RPBE predicts that magnesium at the coincidence-lattice interface of iridium (111) with the (0001) face of β-phase Si3N4 (1 solute per 1.60 nm², 25:3 surface unit cell match, twist angle 30°, Si3N4 strain 3.2% and 3.2%) (remark: not checked against measurements; an idealized interface, with no sites tried inside the Si3N4) has an energy change on moving the solute from a substitutional site in bulk Ir to the most stable segregation site of -1.28 eV.
DFT-r2SCAN gives fcc Ir symmetric tilt Σ5 (310)/[001] GB with F solute (most stable interstitial site that displaces no host atom, one solute atom per 0.94 nm²) (remark: this method missed its lab check) a solute segregation energy, referenced to a substitutional site in bulk Ir (negative values favour segregation) of -0.74 eV.